We ran SCAN on the (101̄0) surface of 2H-GeSi (16.9 Å thick hydrogen-passivated film) (remark: doubtful: it includes the strain energy of another functional's geometry) and found that its γ (relative to bulk and molecular H₂) is 0.261 J/m^2.
When the (11-20) surface of R8 Ge (R-3) (6.2 Å film, hydrogen-capped) is calculated with DFT (PBEsol), the γ (relative to bulk and molecular H₂) is 0.485 J/m^2.